Calculated properties

a-SiO₂ with an OH site density of 4.1 sites/nm², reaction MeSO3H → O3SMe* + H* (by O-H scission, opening one of the surface's Si-O bonds; MeSO3H = methanesulfonic acid), A = 1.45 nm², P = 10 Pa by transition-state theory on r²SCAN+rVV10 (remark: this method missed its lab check on sticking probabilities; a lower path may exist; one patch of a glass that a learned potential made; the slab has a lower form; with estimated vibrations) => log10 of the prefactor of the reaction from the adsorbed state in s⁻¹ (250 °C) 11.0, log10 of the rate constant of the reaction from the adsorbed state in s⁻¹ (250 °C) -0.6
clean Ru(0001) surface, reaction Hf(NEtMe)4 → C12H31HfN4* + H* (by C-H scission; Hf(NEtMe)4 = tetrakis(ethylmethylamido)hafnium) at a full inhibitor layer of butylphosphonic acid (bound by BuPO3H2 → PC4H10O3* + ½ H2; 5.7 per nm²), less one molecule per cell,, A = 1.57 nm², P = 10 Pa by transition-state theory on r²SCAN+rVV10 (remark: not checked against measurements; from a constrained structure, not a true saddle; the reference layer relaxed to a lower form; with estimated vibrations) => log10 of the prefactor of the reaction from the adsorbed state in s⁻¹ (250 °C) 9.7, log10 of the rate constant of the reaction from the adsorbed state in s⁻¹ (250 °C) -20.4
bare W(110), reaction Mo(CO)6 → Mo(CO)5* + CO* at a full inhibitor layer of methanethiol (bound by MeSH → CH3S* + ½ H2; 8.1 per nm²), less one molecule per cell,, 1.48 nm² cell, gas at 10 Pa by transition-state theory on r²SCAN+rVV10 (remark: not checked against measurements; from a constrained structure, not a true saddle; the reference layer relaxed to a lower form; with estimated vibrations) => log10 of the prefactor of the reaction from the adsorbed state in s⁻¹ (250 °C) 10.0